crystal	space group	theory	remark	formation energy [eV/atom]
Ga2AlInAs2Sb2	C2/m	GGA-PBEsol	-	-0.02
La2PdO2	I4/mmm, tetragonal	DFT-LDA	doubtful: it includes the strain energy of another functional's geometry	-2.62
Ru2Cu3Pt5Al4	Amm2, orthorhombic	MACE-MPA-0 (machine-learned potential)	-	-0.27
Sc4Ag2InAl	R-3m, rhombohedral	HSE06 hybrid DFT	doubtful: it includes the strain energy of another functional's geometry	-0.43
YScNb3C4	Cm, monoclinic	r2SCAN meta-GGA	-	-0.73
Hf3ZrMo2Ge4	Amm2, orthorhombic	PET-OMat-S (machine-learned potential)	-	-0.62
Ga4Bi3SbS8	R-3m	GGA-PBEsol	-	-0.35
RuBiO4	P2_1/c, monoclinic	GGA-PBEsol	-	-1.12
Ta4Al5	I4/mmm, tetragonal	SevenNet-l3i5 (machine-learned potential)	-	-0.30
Rh2AgSn2	P4/mbm, tetragonal	GGA-PBEsol	-	-0.35
Ni3Te2Se4	C2/m, monoclinic	MACE-MPA-0 (machine-learned potential)	-	-0.25
LaIrGe2Si	I4mm, tetragonal	r2SCAN meta-GGA	-	-0.80